Computed values

r2SCAN+rVV10 run on BaPdAlSi2 (I-4m2) finished: mean density of states in a window of roughly ±0.2 eV centred on EF = 0.276 states/eV per atom
HSE06 run on NbV5C4 (P4/m) finished: mean density of states in a window of roughly ±0.4 eV centred on EF = 0.353 states/eV per atom, Hill-averaged Young's modulus = 442.9 GPa, maximum zone-centre vibrational frequency of the computational cell = 646.1 cm^-1, energy relative to the composition-weighted average of Nb3C2 and V3C2 in their P4/mbm forms = 109.3 meV atom⁻¹
PBEsol run on ordered Mg0.375Zn0.625S (P3m1), N replacing S (site 5 of 8), 1 in 24 finished: substitution energy = 3.15 eV
HSE06 run on GaAl2As3 (P63mc), (10-10) surface, 10.4 Å film finished: computed minimum vertical band gap = 1.933 eV
HSE06+D3(BJ) run on WTiMo2S8 (Pmm2), Re substituting for Mo (site 2 of 2), 1 in 4 (remark: doubtful: it includes the strain energy of another functional's geometry) finished: substitution energy = 0.12 eV
BLYP run on IrGe4 (P3_121), Pt replacing Ir, 1 in 6 (remark: doubtful: it includes the strain energy of another functional's geometry) finished: substitution energy = 0.04 eV
PBEsol+DMFT run on τ-MnAl (P4/mmm) finished: long-time d-shell moment in the paramagnet (maximum over sites) = 2.499 Bohr magnetons, max. instantaneous d moment = 2.920 Bohr magnetons
LDA run on WReO6 (Amm2), atomically thin sheet, 1 layer (remark: doubtful) finished: WF = 6.13 eV